First-principles data

dissociation of ZnBr⁺ into Zn and Br⁺ in the gas phase by ωB97M-V//ωB97X-D3(BJ) (remark: not checked against measurements) => fragmentation energy at 0 K 4.61 eV
gas-phase fragmentation of the GeH<sub>2</sub>(SiH<sub>3</sub>)⁻ anion to H⁻ and neutral GeH(SiH<sub>3</sub>) by ωB97M-V//ωB97X-D3(BJ) (remark: not checked against measurements) => fragmentation energy at 0 K 3.73 eV
gas-phase fragmentation of the ZrBr<sub>4</sub>⁻ anion to Br⁻ and neutral ZrBr<sub>3</sub> by ωB97M-V//ωB97X-D3(BJ) (remark: not checked against measurements) => fragmentation energy at 0 K 2.76 eV
gas-phase dissociation Ir(allyl)⁺ → Ir⁺ + allyl by ωB97M-V//ωB97X-D3(BJ) (remark: not checked against measurements; includes a large, rough spin-orbit shift; a ground state's spin is unsure) => fragmentation energy at 0 K 4.92 eV
gas-phase dissociation Hf(SiH3)4⁺ (rearranged) → Hf(SiH3)3⁺ (rearranged) + SiH3 by ωB97M-V//ωB97X-D3(BJ) (remark: not checked against measurements) => fragmentation energy at 0 K 2.34 eV
gas-phase dissociation Ta(NtBu)(NEtMe)2⁻ → Ta(NtBu)(NEtMe) + NEtMe⁻ by ωB97M-V//ωB97X-D3(BJ) (remark: not checked against measurements) => fragmentation energy at 0 K 3.89 eV
the gas-phase dissociation TaCl4(NSi2H6)⁺ → TaCl4 + NSi2H6⁺ (rearranged) by ωB97M-V//ωB97X-D3(BJ) (remark: not checked against measurements) => fragmentation energy at 0 K 0.20 eV
the gas-phase dissociation ZrF3(NMe2)⁺ → ZrF3 + NMe2⁺ by ωB97M-V//ωB97X-D3(BJ) (remark: not checked against measurements; a ground state's spin is unsure; the ion is taken intact, though it has a lower isomer) => fragmentation energy at 0 K 4.21 eV